First-principles data

DD-PBE0 on HSE06 geometries run on 4H-silicon carbide, Mn_Si center, 4H polytype, Si(h) site, q = 0, S = 3/2, ~C_3v (remark: may be spin-contaminated) finished: net spin on all the C atoms = -0.33 electrons, net spin on all the Mn atoms = 3.13 electrons, net spin on all the Si atoms = 0.19 electrons